Formula & Symmetry & Case & Theory & Remark & Result \\
\hline
am-InGaZnO₄ & - & O atom (bonded to 3 In and 1 Zn; 3.88 Å from the defect) at an O vacancy holding one H (charge -1; as H on metal; the missing O was bonded to 2 In and 2 Zn; nearest metals Zn at 1.8 Å, Zn at 2.0 Å, In at 2.1 Å, In at 2.6 Å and Zn at 3.8 Å) & DFT-r2SCAN & not checked against measurements; a learned potential made the glass; it may ionize in a larger cell; metals trap two of the electrons, and in HSE06 such forms are almost never as stable as charge +1; without the cell's charged background, about 0.2 eV higher per unit of positive charge; with the core hole its sign may differ & initial-state O 1s core-level binding energy shift relative to the O average in the defect-free film 0.08 eV; initial-state O 1s core-level binding energy shift relative to the same atom in the defect-free structure -0.03 eV \\
Cl on the O site of an amorphous Al₂O₃ film stacked between Ru(0001) electrodes & - & 8.4 Å from the electrode's outer plane at interface 1, in the amorphous Al2O3, at a site bonded to 3 Al, 10.5×10¹³ per cm² & DFT-r2SCAN & one site in one model; includes another atom's leaving its site; includes a wider rearrangement of the stack; a lone defect's would differ; not checked against measurements & defect formation energy, EF set by the metal electrode, μ from the total energies of the Cl₂ and O₂ molecules 1.23 eV \\
bare (001) surface of monoclinic HfO₂ & - & surface O atom (bonded to 2 Hf, and to Si of the adsorbate; 0.1 Å below the adsorbate-free surface's top heavy atom; one of 2 alike) beside reacted trisilylamine (split into H8NSi3 (on Hf and O) and H (on Hf)), coverage 0.95 per nm² & r2SCAN on r2SCAN+rVV10 geometries & the surface is metastable, as it has a lower form; other products may be lower & Bader charge on O in the ground state -1.48 e; net Bader charge of the core-ionized oxygen atom, core-hole charge included -0.89 e; peak-to-peak variation of the initial-state oxygen 1s shift among like atoms 0.06 eV \\
amorphous multicomponent oxide with In, Ga and Zn cations in a mole ratio of 1:1:4 & - & Ga atom (bonded to 4 O; 3.92 Å from the defect) at interstitial H (charge -1; as H on metal; nearest metals Zn at 1.6 Å, Zn at 1.7 Å, Ga at 3.0 Å, Ga at 3.1 Å and Zn at 3.6 Å) & HSE06 on r2SCAN geometries & such values missed their lab check; a learned potential made the glass; usually not the lowest form at this charge & NQCC C_Q for Ga-71 13.2 MHz \\
zinc-blende AsGa & - & B(Ga)-Vac(Ga) associate, charge -1, Cs symmetry, local vibrational mode: the 3rd highest of 3 & DFT-r2SCAN & - & harmonic wavenumber ν̃ 470 cm^-1; harmonic vibrational frequency (64-site supercell, single k-point) 480 cm^-1; harmonic vibrational frequency with the defect's ¹¹B replaced by ¹⁰B 491 cm^-1 \\
cubic O₃Y₂ & Ia-3, #206 & Hᵢ, net spin 0 μB at charge +1 and 1 μB at charge 0 & DD-r2SCAN & one charge is never the lowest (negative U); the host also self-traps holes; such values missed their lab check & vertical emission energy for recombination of a valence band hole with the defect in charge state 0 4.39 eV \\
the reaction CHCCO* → CHC* + CO* on Rh(100) & - & - & r2SCAN+rVV10//rev-vdW-DF2 & the same calculation in rev-vdW-DF2 missed its lab check & energy barrier for the surface reaction from the adsorbed initial state 0.40 eV \\
interstitial H in amorphous In-Mg-Zn oxide (In:Mg:Zn = 3:1:2) & - & mean over sites & HSE06 (relaxed in HSE06) & a learned potential made the glass; not checked against measurements & lowest single-hop barrier, charge +1, proton hopping to another O 0.53 eV \\
amorphous Ga-Zn oxide (Ga:Zn = 2:1) & - & O atom (bonded to 2 Ga at 1.78 to 1.81 Å), defect-free, quenched sample 4 & DFT-r2SCAN & such values missed their lab check; a learned potential made the glass & ¹⁷O quadrupolar coupling constant C_Q -4.66 MHz; EFG tensor asymmetry 0.79 \\
gas-phase silylation Ni(Me-amd)2 + SiH4 → Ni(Me-amd)(SiH3) + HMe-amd & - & HMe-amd: N,N'-dimethylacetamidine, Me-amd: N,N'-dimethylacetamidinate & ωB97X-D3(BJ) & - & entropy of activation at 298 K with respect to the free reactants (singlet channel, 1 bar standard state) -153.5 J/(mol K); ΔZPE‡ (singlet, relative to separated reactants) 4.0 kJ/mol \\
reaction Cu(P(CH3)3)(acac)* → Cu(P(CH3)3)* + acac* on Al-terminated θ-CuAl2(001) precovered with 2.7 CH3CH(CH2)CH3 per nm² & - & 1.83 nm² cell, acac: acetylacetonate & harmonic transition-state theory on rev-vdW-DF2 & this method missed its lab check on clean surfaces' barriers; the surface itself rearranges; a bond is so stretched that an adsorbate may be little more than its pieces; the layer rearranges into a higher form than its reference, and a lower one may exist; an adsorbed state may be short-lived; it may split as it lands; the search may have missed a lower arrangement of the layer; no saddle, as the path falls straight to the products; may be too fast, as any rise to the separated fragments isn't counted & log10(kf/s⁻¹) at 200 °C 12.4; log10(kf/s⁻¹) at 300 °C 12.4; log10(kf/s⁻¹) at 400 °C 12.4 \\
AlN(0001), with three F for every four top Al atoms & - & surface Al atom (bonded to 3 N and F; 1.8 Å below the adsorbate-free surface's top heavy atom) beside intact adsorbed AlMe2Cl, coverage 1.00 per nm² & r2SCAN ΔSCF on r2SCAN+rVV10 geometries & its lab check passed, but had no case like this; the slab has an unscreened polarization field; at best metastable, as a reacted form is lower; a bond of the surface opens & Al 2p3/2 XPS shift due to final-state effects, measured from the substrate's own peak 0.28 eV \\